DFT results

In-Zn-O in the amorphous phase (In:Zn at. ratio 1:5), Zn atom (bonded to 4 O at 1.99 to 2.11 Å), defect-free, melt-quenched sample 5 by DFT-r2SCAN (remark: such values missed their lab check; a learned potential made the glass) -> zinc-67 quadrupolar coupling C_Q 34.0 MHz, electric-field-gradient (EFG) asymmetry η 0.32
Ga-Zn-O in the amorphous phase (Ga:Zn at. ratio 1:1), Zn atom (bonded to 4 O; 3.74 Å from the defect) at interstitial H (charge -1; as a hydroxyl; nearest metals Zn at 2.4 Å, Zn at 2.5 Å, Ga at 2.6 Å, Ga at 2.8 Å and Zn at 3.0 Å) by LAK on r²SCAN geometries (remark: such values missed their lab check; a learned potential made the glass; metals trap two of the electrons; includes a lasting rearrangement of the glass) -> zinc-67 quadrupolar coupling C_Q 16.9 MHz
In-Ga-Zn oxide (amorphous, 3:1:1 metal atomic ratio), Zn atom (bonded to 4 O; 2.84 Å from the defect) at an O vacancy with one H 2.9 Å away (charge -1; as H on metal; the missing O was bonded to 2 In, 1 Ga and 1 Zn; the metals nearest to the vacant site are In at 1.4 Å, Ga at 1.7 Å, In at 2.5 Å, Zn at 2.5 Å and In at 3.6 Å) by HSE06 on r²SCAN geometries (remark: such values missed their lab check; a learned potential made the glass; metals trap two of the electrons, and in HSE06 such forms are almost never as stable as charge +1) -> zinc-67 quadrupolar coupling C_Q -26.7 MHz
In-Ga-Zn oxide (amorphous, 5:1:3 metal atomic ratio), Zn atom (bonded to 4 O; 3.31 Å from the defect) at an O vacancy holding one H (charge -1; as H on metal; the missing O was bonded to 4 In; nearest metals In at 1.7 Å, In at 1.8 Å, In at 2.2 Å, In at 2.4 Å and Zn at 3.2 Å) by LAK on r²SCAN geometries (remark: such values missed their lab check; a learned potential made the glass; it may ionize in a larger cell; metals trap two of the electrons, and in HSE06 such forms are almost never as stable as charge +1) -> zinc-67 quadrupolar coupling C_Q 14.7 MHz